According to scalar-relativistic LDA, a pair of neutral Sn and Lu atoms in vacuum (lowest electronic state found, relative to the separated-atom limit) (remark: not checked against measurements) has an energy relative to the separated atoms at R = 0.9 Å of 416.8 eV, an energy relative to the separated atoms at R = 1 Å of 262.6 eV, an energy relative to the separated atoms at R = 1.1 Å of 170.3 eV, an energy relative to the separated atoms at R = 1.2 Å of 112.2 eV, an energy relative to the separated atoms at R = 1.3 Å of 73.88 eV and an energy relative to the separated atoms at R = 1.4 Å of 48.56 eV. At the scalar-relativistic CCSD(T) level, a pair of neutral Br and Y atoms in vacuum (lowest electronic state found, relative to the separated-atom limit) (remark: not checked against measurements) shows an energy relative to the separated atoms at R = 0.8 Å of 417.5 eV, an energy relative to the separated atoms at R = 0.9 Å of 273.0 eV, an energy relative to the separated atoms at R = 1 Å of 182.8 eV, an energy relative to the separated atoms at R = 1.1 Å of 123.5 eV, an energy relative to the separated atoms at R = 1.3 Å of 57.58 eV and an energy relative to the separated atoms at R = 1.4 Å of 38.59 eV. At the scalar-relativistic r2SCAN level, an isolated pair of neutral Li and Fe atoms (lowest electronic state found, relative to the separate atoms) (remark: not checked against measurements) shows an energy relative to the separated atoms at R = 0.7 Å of 61.96 eV, an energy relative to the separated atoms at R = 0.8 Å of 36.59 eV, an energy relative to the separated atoms at R = 0.9 Å of 21.88 eV, an energy relative to the separated atoms at R = 1 Å of 13.56 eV, an energy relative to the separated atoms at R = 1.1 Å of 8.588 eV and an energy relative to the separated atoms at R = 1.2 Å of 5.491 eV. At the scalar-relativistic MP2 level, a pair of neutral Mg and La atoms in vacuum (lowest electronic state found, relative to the separated-atom limit) (remark: not checked against measurements; less sure, as one determinant describes the pair poorly) shows an energy relative to the separated atoms at R = 2.4 Å of 1.399 eV. According to scalar-relativistic ωB97M-V, a pair of neutral O and Fe atoms in vacuum (lowest electronic state found, relative to the separated-atom limit) (remark: not checked against measurements) has an energy relative to the separated atoms at R = 0.125 Å of 10139.5 eV, an energy relative to the separated atoms at R = 0.15 Å of 7351.5 eV, an energy relative to the separated atoms at R = 0.2 Å of 4180.3 eV, an energy relative to the separated atoms at R = 0.25 Å of 2581.0 eV, an energy relative to the separated atoms at R = 0.3 Å of 1708.7 eV and an energy relative to the separated atoms at R = 0.35 Å of 1191.3 eV. According to scalar-relativistic PBE0, a pair of neutral Al and Xe atoms in vacuum (lowest electronic state found, relative to the separated-atom limit) (remark: not checked against measurements) has an energy relative to the separated atoms at R = 0.25 Å of 7472.7 eV, an energy relative to the separated atoms at R = 0.3 Å of 4985.0 eV, an energy relative to the separated atoms at R = 0.35 Å of 3450.5 eV, an energy relative to the separated atoms at R = 0.4 Å of 2434.4 eV, an energy relative to the separated atoms at R = 0.45 Å of 1767.2 eV and an energy relative to the separated atoms at R = 0.5 Å of 1317.9 eV. At the scalar-relativistic ωB97M-V level, a pair of neutral S and Br atoms in vacuum (lowest electronic state found, relative to the separated-atom limit) (remark: not checked against measurements) shows an energy relative to the separated atoms at R = 0.5 Å of 1124.1 eV, an energy relative to the separated atoms at R = 0.6 Å of 624.1 eV, an energy relative to the separated atoms at R = 0.7 Å of 373.9 eV, an energy relative to the separated atoms at R = 0.8 Å of 240.0 eV, an energy relative to the separated atoms at R = 0.9 Å of 159.2 eV and an energy relative to the separated atoms at R = 1 Å of 106.0 eV. According to scalar-relativistic CCSD(T), a pair of neutral Mn and Ga atoms in vacuum (lowest electronic state found, relative to the separated-atom limit) (remark: not checked against measurements) has an energy relative to the separated atoms at R = 0.6 Å of 663.6 eV, an energy relative to the separated atoms at R = 0.7 Å of 390.6 eV, an energy relative to the separated atoms at R = 0.8 Å of 242.7 eV, an energy relative to the separated atoms at R = 0.9 Å of 152.3 eV, an energy relative to the separated atoms at R = 1 Å of 95.96 eV and an energy relative to the separated atoms at R = 1.1 Å of 61.60 eV. According to scalar-relativistic Hartree-Fock, a pair of neutral Si and S atoms in vacuum (lowest electronic state found, relative to the separated-atom limit) (remark: not checked against measurements) has an energy relative to the separated atoms at R = 1.5 Å of 1.897 eV and an energy relative to the separated atoms at R = 1.6 Å of -1.113 eV. At the scalar-relativistic MP2 level, a pair of neutral Cl and As atoms in vacuum (lowest electronic state found, relative to the separated-atom limit) (remark: not checked against measurements) shows an energy relative to the separated atoms at R = 1.5 Å of 7.390 eV, an energy relative to the separated atoms at R = 1.6 Å of 3.057 eV, an energy relative to the separated atoms at R = 1.8 Å of -1.328 eV and an energy relative to the separated atoms at R = 2 Å of -2.774 eV. At the scalar-relativistic CCSD(T) level, a pair of neutral Sc and Br atoms in vacuum (lowest electronic state found, relative to the separated-atom limit) (remark: not checked against measurements) shows an energy relative to the separated atoms at R = 0.25 Å of 7975.2 eV, an energy relative to the separated atoms at R = 0.3 Å of 5203.8 eV, an energy relative to the separated atoms at R = 0.35 Å of 3602.1 eV, an energy relative to the separated atoms at R = 0.4 Å of 2563.0 eV, an energy relative to the separated atoms at R = 0.45 Å of 1796.8 eV and an energy relative to the separated atoms at R = 0.5 Å of 1294.3 eV. At the scalar-relativistic Hartree-Fock level, an isolated pair of neutral Nb and Cd atoms (lowest electronic state found, relative to the separate atoms) (remark: not checked against measurements) shows an energy relative to the separated atoms at R = 0.3 Å of 11526.4 eV, an energy relative to the separated atoms at R = 0.35 Å of 7936.0 eV, an energy relative to the separated atoms at R = 0.4 Å of 5474.6 eV, an energy relative to the separated atoms at R = 0.45 Å of 3884.1 eV, an energy relative to the separated atoms at R = 0.5 Å of 2853.8 eV and an energy relative to the separated atoms at R = 0.6 Å of 1644.4 eV. According to scalar-relativistic CCSD(T), a pair of neutral Be and Y atoms in vacuum (lowest electronic state found, relative to the separated-atom limit) (remark: not checked against measurements; less sure, as one determinant describes the pair poorly) has an energy relative to the separated atoms at R = 1.3 Å of 12.14 eV, an energy relative to the separated atoms at R = 1.4 Å of 8.732 eV, an energy relative to the separated atoms at R = 1.5 Å of 6.495 eV, an energy relative to the separated atoms at R = 1.6 Å of 4.945 eV and an energy relative to the separated atoms at R = 1.8 Å of 2.802 eV. At the scalar-relativistic ωB97M-V level, an isolated pair of neutral H and O atoms (lowest electronic state found, relative to the separate atoms) (remark: not checked against measurements) shows an energy relative to the separated atoms at R = 0.25 Å of 147.1 eV, an energy relative to the separated atoms at R = 0.3 Å of 96.16 eV, an energy relative to the separated atoms at R = 0.35 Å of 63.26 eV, an energy relative to the separated atoms at R = 0.4 Å of 41.40 eV, an energy relative to the separated atoms at R = 0.45 Å of 26.61 eV and an energy relative to the separated atoms at R = 0.5 Å of 16.47 eV. According to scalar-relativistic CCSD(T), a pair of neutral B and V atoms in vacuum (lowest electronic state found, relative to the separated-atom limit) (remark: not checked against measurements) has an energy relative to the separated atoms at R = 1.5 Å of -0.181 eV and an energy relative to the separated atoms at R = 1.6 Å of -0.733 eV. According to scalar-relativistic Hartree-Fock, a pair of neutral As and Ru atoms in vacuum (lowest electronic state found, relative to the separated-atom limit) (remark: not checked against measurements) has an energy relative to the separated atoms at R = 0.3 Å of 9092.4 eV, an energy relative to the separated atoms at R = 0.35 Å of 6067.1 eV, an energy relative to the separated atoms at R = 0.4 Å of 4227.5 eV, an energy relative to the separated atoms at R = 0.45 Å of 3069.0 eV, an energy relative to the separated atoms at R = 0.5 Å of 2201.2 eV and an energy relative to the separated atoms at R = 0.6 Å of 1165.0 eV. According to scalar-relativistic r2SCAN, a pair of neutral C and Sb atoms in vacuum (lowest electronic state found, relative to the separated-atom limit) (remark: not checked against measurements) has an energy relative to the separated atoms at R = 0.2 Å of 5874.8 eV, an energy relative to the separated atoms at R = 0.25 Å of 3662.7 eV, an energy relative to the separated atoms at R = 0.3 Å of 2404.9 eV, an energy relative to the separated atoms at R = 0.35 Å of 1661.9 eV, an energy relative to the separated atoms at R = 0.4 Å of 1199.2 eV and an energy relative to the separated atoms at R = 0.45 Å of 886.8 eV. According to scalar-relativistic Hartree-Fock, a pair of neutral Zn and Ru atoms in vacuum (lowest electronic state found, relative to the separated-atom limit) (remark: not checked against measurements) has an energy relative to the separated atoms at R = 1.3 Å of 39.25 eV, an energy relative to the separated atoms at R = 1.4 Å of 26.62 eV, an energy relative to the separated atoms at R = 1.5 Å of 17.82 eV, an energy relative to the separated atoms at R = 1.6 Å of 12.09 eV, an energy relative to the separated atoms at R = 1.8 Å of 5.544 eV and an energy relative to the separated atoms at R = 2 Å of 2.427 eV. According to scalar-relativistic r2SCAN, a pair of neutral Zr and Cd atoms in vacuum (lowest electronic state found, relative to the separated-atom limit) (remark: not checked against measurements; r2SCAN's free Zr atom has a configuration that isn't the lowest in CCSD(T)) has an energy relative to the separated atoms at R = 1.1 Å of 138.8 eV, an energy relative to the separated atoms at R = 1.2 Å of 91.84 eV, an energy relative to the separated atoms at R = 1.3 Å of 61.74 eV, an energy relative to the separated atoms at R = 1.4 Å of 42.01 eV, an energy relative to the separated atoms at R = 1.5 Å of 28.89 eV and an energy relative to the separated atoms at R = 1.6 Å of 19.83 eV. According to scalar-relativistic CCSD(T), a pair of neutral He and Rb atoms in vacuum (lowest electronic state found, relative to the separated-atom limit) (remark: not checked against measurements) has an energy relative to the separated atoms at R = 2.2 Å of 0.490 eV, an energy relative to the separated atoms at R = 2.4 Å of 0.291 eV, an energy relative to the separated atoms at R = 2.6 Å of 0.192 eV, an energy relative to the separated atoms at R = 2.8 Å of 0.138 eV, an energy relative to the separated atoms at R = 3 Å of 0.104 eV and an energy relative to the separated atoms at R = 3.25 Å of 0.075 eV. According to scalar-relativistic MP2, a pair of neutral Y and In atoms in vacuum (lowest electronic state found, relative to the separated-atom limit) (remark: not checked against measurements) has an energy relative to the separated atoms at R = 1.5 Å of 31.98 eV, an energy relative to the separated atoms at R = 1.6 Å of 22.01 eV, an energy relative to the separated atoms at R = 1.8 Å of 10.38 eV and an energy relative to the separated atoms at R = 2 Å of 4.780 eV. According to scalar-relativistic PBE0, an isolated pair of neutral Ni and Sn atoms (lowest electronic state found, relative to the separate atoms) (remark: not checked against measurements) has an energy relative to the separated atoms at R = 2.2 Å of -1.764 eV. At the scalar-relativistic LDA level, a pair of neutral S and Cu atoms in vacuum (lowest electronic state found, relative to the separated-atom limit) (remark: not checked against measurements) shows an energy relative to the separated atoms at R = 0.5 Å of 885.8 eV, an energy relative to the separated atoms at R = 0.6 Å of 500.6 eV, an energy relative to the separated atoms at R = 0.7 Å of 274.5 eV, an energy relative to the separated atoms at R = 0.8 Å of 154.5 eV, an energy relative to the separated atoms at R = 0.9 Å of 90.65 eV and an energy relative to the separated atoms at R = 1 Å of 55.00 eV. At the scalar-relativistic PBE0 level, a pair of neutral Ne and Lu atoms in vacuum (lowest electronic state found, relative to the separated-atom limit) (remark: not checked against measurements) shows an energy relative to the separated atoms at R = 3.25 Å of 0.043 eV.